Simulation summary

C4H16CaCl2N8O4 (P21/c) / r2SCAN+rVV10 / conduction-band effective mass along b: 0.69 m0 / effective mass of electrons at an angle of 3° to the crystallographic c axis: 0.89 m0 / electron effective mass at 3° from the normal to the bc plane: 2.2 m0
FrCu3SeS (P3m1) / r2SCAN meta-GGA / Eg (r2SCAN, no SOC): 1.70 eV